We ran PET-OMat-S (machine-learned potential) on cubic CoMnRuV (space group F-43m) and found that its mean atomic volume is 13 Å^3/atom.